| crystal | space group | functional | volume [Å³/atom] |
|---|---|---|---|
| ScTiW2C3 | #8 | r²SCAN | 12.0 |
| CuCm2O4 | I4/mmm | r²SCAN | 13.3 |
| ZrNbCu2Si4 | #99 | r²SCAN | 14.7 |
| Rb3PaU3Se8 | R-3m | r²SCAN+rVV10 | 33.7 |
| LaPd4Ga6 | P-6m2 | r²SCAN | 17.2 |
| RbK3Mg2Sn2 | #6 | r²SCAN | 40.2 |
| Ni2InGeO6 | #1 | r²SCAN+U | 10.2 |
| Rb2TeSe2 | Imm2 | r²SCAN+rVV10 | 33.1 |
| K3PbCd2F9 | #164 | r²SCAN | 18.5 |
| GdYb(PO4)2 | I-4m2 | r²SCAN | 12.0 |
| YAg2Al2 | #139 | r²SCAN | 20.0 |
| MgMn6Nb4O18 | #143 | r²SCAN+U | 11.8 |
| Mn2Ni2GeSi | Pmc21 | r²SCAN | 12.6 |
| KAg7Br12 | #204 | r²SCAN+rVV10 | 26.7 |
| Cu3TiBr2F6 | #12 | r²SCAN+U | 18.3 |
| KZnGaF6 | #74 | r²SCAN | 14.8 |
| Sc3IrIn3Sn2 | P-62m | r²SCAN | 22.1 |
| Cs5NaCl6 | #12 | r²SCAN+rVV10 | 37.6 |
| ScZrPt2 | #38 | r²SCAN | 18.8 |
| ZrNiAl | #62 | r²SCAN | 15.9 |
| C13H13BrN2O2 | #4 | r²SCAN+rVV10 | 9.7 |
| Mg5Zn3 | #193 | r²SCAN | 19.2 |
| K2Nd2US6 | #12 | r²SCAN+rVV10 | 29.4 |
| C16H18N2S2 | P21/c | r²SCAN+rVV10 | 9.8 |